Within HSE06, the (001) monoclinic InHBr surface (C2/m, no. 12) (17.9 Å thick) is found to have a CBM depth below vacuum of 2.7 eV.
Within HSE06@PBE, an isolated sheet of Al6TeSe5 is found to have a CBM depth below vacuum of 3.0 eV.
Within HSE06, the (010) monoclinic CaH2PbO2Br2 surface (Cm, no. 8) (7.8 Å thick) is found to have a CBM depth below vacuum of 2.1 eV.
Within HSEsol, the (11-20) surface of NaLiBe2P2 (P-3m1) (5.5 Å film) is found to have a CBM depth below vacuum of 3.1 eV.
Within HSE06, the (11-20) trigonal CdZn3Se3Te surface (P3m1, no. 156) (4.1 Å thick) is found to have a CBM depth below vacuum of 3.0 eV.
Within r2SCAN+rVV10, the (100) surface of PbClI (P4/nmm) (11.8 Å film) is found to have a CBM depth below vacuum of 3.9 eV.
A sheet of Hf3S5Te (P31m) (4 layers) was studied in r2SCAN+D3(BJ) (remark: doubtful), where its CBM depth below vacuum equals 5.0 eV.
Within r2SCAN, the (11-20) rhombohedral Mg2Pb2SnS5 surface (R-3m, no. 166) (5.9 Å thick) is found to have a CBM depth below vacuum of 3.7 eV.
An isolated sheet of monoclinic W2Mo3S9Se (Cm, no. 8) (2 layers thick) was studied in r2SCAN (remark: doubtful), where its CBM depth below vacuum equals 4.1 eV.
Within PBEsol, the (001) surface of YIrO4 (P21/c) (7.2 Å film) is found to have a CBM depth below vacuum of 4.8 eV.
Within LDA, the (110) surface of Sr2Zr3O8 (C2/m) (5.6 Å film) is found to have a CBM depth below vacuum of 1.8 eV.
Within HSE06, the (010) orthorhombic K2BC3N3 surface (Fdd2, no. 43) (13.3 Å thick) is found to have a CBM depth below vacuum of 1.0 eV.
An isolated sheet of monoclinic W2S3Te (C2/m, no. 12) (2 layers thick) was studied in LDA, where its CBM depth below vacuum equals 3.7 eV.
Within PBEsol, a (110) surface slab of iron tetraphosphide (thickness t ≈ 9 Å) is found to have a CBM depth below vacuum of 4.8 eV.
the (110) tetragonal MgZrNi2Bi2 surface (I-42d, no. 122) (4.4 Å thick) was studied in PBEsol, where its CBM depth below vacuum equals 3.7 eV.
A neutral Se-on-S antisite (Se_S) in a sheet of In3GaSe3S (supercell of 32 atoms) was studied in HSE06 (remark: doubtful), where its CBM depth below vacuum equals 4.1 eV.